## LaAlF₆ in Fm-3m, #225, +2% strain along [110], no Poisson relaxation
r²SCAN results
remark: doubtful
directionally averaged hole effective mass (harmonic mean): 5.764 m_e

## BI3 in P63/m
LDA results
directionally averaged hole effective mass (harmonic mean): 1.194 m_e

## K₂H₄CoTe₂O₁₀ in P-1, #2
N12 results
remark: doubtful
directionally averaged hole effective mass (harmonic mean): 2.271 m_e

## Cd5Zn2S6Se in R3m, -3% uniaxial strain along [0001], other dimensions held
r²SCAN results
directionally averaged hole effective mass (harmonic mean): 0.376 m_e
elastic strain energy: 8.135 meV atom⁻¹
uniaxial normal stress (compression negative): -3.338 GPa

## CsKO₂ in C2/c, #15
r²SCAN results
directionally averaged hole effective mass (harmonic mean): 3.566 m_e

## Al₆AsSb₅ in Pmm2, #25
r²SCAN results
directionally averaged hole effective mass (harmonic mean): 0.293 m_e
modulus of rigidity (Hill average): 34.11 GPa
Hill Young's modulus E_H: 85.68 GPa
Voigt-Reuss-Hill Poisson ratio ν_VRH: 0.256
empirically estimated Vickers hardness: 5.151 GPa

## C₆H₉N₃S₂ in P2₁, #4
AK13 results
remark: doubtful
directionally averaged hole effective mass (harmonic mean): 5.696 m_e

## C₆H₁₀S₆ in C2, #5, under 6 GPa
r2SCAN+D3(BJ) results
directionally averaged hole effective mass (harmonic mean): 2.949 m_e

## Ca₃V₂O₈ in C2/m, #12
r²SCAN results
directionally averaged hole effective mass (harmonic mean): 2.351 m_e

## C₃₀H₁₈ in P2₁/c, #14
MS1 results
directionally averaged hole effective mass (harmonic mean): 1.518 m_e

## wurtzite GaP in P6₃mc, #186, shear strain of +1.5% between the [1-100] and [0001] directions
GLLB-SC results
directionally averaged hole effective mass (harmonic mean): 0.299 m_e
measured: unstrained GaP (phase not stated): hole mass 0.6 m_e (4 K)

## Fr₃CsBrCl₃ in Amm2, #38
GGA-PBEsol results
remark: doubtful
directionally averaged hole effective mass (harmonic mean): 1.467 m_e

## In₄SnSe₄ in Pa-3, #205
GGA-PBEsol results
directionally averaged hole effective mass (harmonic mean): 0.298 m_e

## Sr₃CaCd₄O₈ in Pm, #6
r²SCAN results
remark: doubtful
directionally averaged hole effective mass (harmonic mean): 1.422 m_e

## Ca₂Ti₂SnO₈ in C2/m, #12, ε_[001] = -3%, uniaxial
GGA-PBEsol results
remark: doubtful
directionally averaged hole effective mass (harmonic mean): 2.624 m_e

## Mg₄SSe₂Te in R3m, #160
GGA-PBEsol results
directionally averaged hole effective mass (harmonic mean): 0.465 m_e

## Mg₂Hg₃ZnS₆ in P3m1, #156, under 1 GPa
mBJ results
directionally averaged hole effective mass (harmonic mean): 0.585 m_e

## β-NiC₂O₄
GGA-PBEsol results
remark: doubtful
directionally averaged hole effective mass (harmonic mean): 1.957 m_e

## Cs₄Ca₄AsPSb₂ in Aem2, #39, under 1.5 GPa
GGA-PBEsol results
remark: doubtful
directionally averaged hole effective mass (harmonic mean): 1.828 m_e

## Si2GeO6 in C222
r²SCAN results
remark: doubtful
directionally averaged hole effective mass (harmonic mean): 2.998 m_e

## La₂PbI₂ in R-3m, #166, (001)-plane biaxial strain: +1%, cell clamped out of plane
vdW-DF3-opt1 results
directionally averaged hole effective mass (harmonic mean): 0.604 m_e
elastic strain energy: 1.495 meV atom⁻¹
⟨σ_∥⟩ (tension positive): 0.629 GPa

## monoclinic AlNbO₄, ε_[010] = +1.5%, uniaxial
r2SCAN+D3(BJ) results
remark: doubtful
directionally averaged hole effective mass (harmonic mean): 3.023 m_e

## Cd₂HfTiO₆ in R3, #146, ε_[0001] = -3%, uniaxial
r²SCAN results
remark: doubtful
directionally averaged hole effective mass (harmonic mean): 1.494 m_e

## B₅PAs₂Sb₂ in Imm2, #44
MS2 results
directionally averaged hole effective mass (harmonic mean): 0.255 m_e

## C₃₁H₁₉N₃ in Cc, #9, under 4.5 GPa
r2SCAN+D3(BJ) results
remark: doubtful: the cell isn't fully relaxed
directionally averaged hole effective mass (harmonic mean): 2.289 m_e

## C₁₄H₈Se₂ in Pbca, #61
N12 results
directionally averaged hole effective mass (harmonic mean): 1.883 m_e

## XeC2O4F2 in C2/m, -4.5% biaxial strain in the (100) plane
HSE06+D3(BJ) results
remark: doubtful
directionally averaged hole effective mass (harmonic mean): 4.635 m_e

## C₂₀H₁₉NO₄ in P-1, #2, (010) in-plane biaxial strain of -1.2%
HSE06+D3(BJ) results
remark: doubtful
directionally averaged hole effective mass (harmonic mean): 3.992 m_e

## Cs₂BaCd₂Te₄ in C2/m, #12
TASK results
remark: doubtful
directionally averaged hole effective mass (harmonic mean): 0.913 m_e

## Li₂O in Pnma, #62, ε_[001] = +1.5%, uniaxial
r²SCAN results
directionally averaged hole effective mass (harmonic mean): 1.560 m_e

## LiAgSc₂Se₄ in I-4, #82
r2SCAN+D3(BJ) results
directionally averaged hole effective mass (harmonic mean): 1.793 m_e

## rock-salt ZnO in Fm-3m
HSE06 results
remark: doubtful
directionally averaged hole effective mass (harmonic mean): 0.754 m_e
measured: ZnO (P63mc): hole mass 0.59 m_e (overall value)